DFT results

Within LAK on r²SCAN geometries, an O atom (bonded to 1 In, 2 Ga and 1 Zn; 3.18 Å from the defect) at an O vacancy (charge 0; the missing O was bonded to 1 In and 3 Zn; nearest metals Zn at 1.7 Å, Zn at 1.9 Å, In at 2.0 Å, Zn at 2.5 Å and Ga at 3.5 Å) in glassy InGaZnO4 (remark: such values missed their lab check; a learned potential made the glass; it may ionize in a larger cell) is found to have a C_Q(¹⁷O) of 1.42 MHz.